- Si, substitutional Zn paired with substitutional Sn, charge -1, spin 1/2, about C3v symmetry, nucleus: Si with 4 Si at 2.35 to 2.36 Å, 5.89 Å from the atom with the most spin, mean of 3 alike: PBEsol on HSE06 geometries (remark: the isotropic part lacks core polarization) ²⁹Si Fermi contact term -16.2 MHz, silicon-29 dipolar hyperfine coupling constant (A∥ − A_iso)/2 -3.89 MHz